Simulation summary

We ran ωB97M-V/SMD//B3LYP-D4 with no outer waters on aqueous [Ge(H2PO4)(H2O)3]⁺ (seesaw, singlet, ligand bound by 1 phosphoryl O, protonated at phosphoryl O ×2; ligand, in any protonation state: phosphate) and found that its IAO charge on Ge is 1.01 e, its H<sub>2</sub>PO<sub>4</sub> ligand charge (IAO) is -0.57 e, its mean IAO fragment charge per aquo ligand is 0.19 e and its IAO charge on the most positive H is 0.448 e.